{"formula": "the gas-phase dissociative electron attachment e⁻ + SbH2Ph → SbHPh⁻ + H", "xc": "B2GP-PLYP-D3(BJ)//ωB97X-D3(BJ)", "remark": "not checked against measurements", "0 K thermochemical threshold energy [eV]": 1.23}
{"formula": "GaN in the wurtzite structure", "case": "(0001) film, biaxial in-plane strain of +2%", "xc": "r2SCAN", "remark": "not checked against measurements", "κ_⊥ (static, perpendicular to c, fixed strain)": 10.28, "ε_33^S (static)": 10.85}